Simulation summary

Crystal; System; Theory; Remark; Energy change on desorption of the etch product [eV]
Cu(111) with an adatom; reaction Cu(hfac)(PMe3)* → Cu(hfac)(PMe3)(g) at the added Cu atom (originally bonded to 3 Cu), 1.37 nm² cell; rev-vdW-DF2//r²SCAN+rVV10; "not checked against measurements; a state may be metastable"; 1.58